At the r²SCAN with HSE06 band edges level, largely disordered Pd3Ba in contact with HfO2 (remark: a learned potential made the glass; doubtful) shows a hole Schottky barrier of 3.862 eV.
According to r²SCAN with hybrid band edges, GaN with a Sc0.8Si0.2O1.16N0.29 overlayer (remark: a learned potential made the glass) has a hole injection barrier of -0.215 eV.
At the r²SCAN with dielectric-dependent hybrid r²SCAN band edges level, amorphous MgO on Si(001) (remark: a learned potential made the glass; this method failed its lab check) shows a hole injection barrier of 3.23 eV and an IPE threshold of 2.59 eV.
According to r²SCAN with HSE06 band edges, crystalline PtW on amorphous Al2O3 with 4.5 O/nm² between them (remark: a learned potential made the glass; doubtful) has a hole Schottky barrier of 3.191 eV.